DFT results

Task: estimate the DFT-r2SCAN result for Al2PdRhFe2Ti2 (P-4m2).
Answer: net magnetic moment 0.1 μB per atom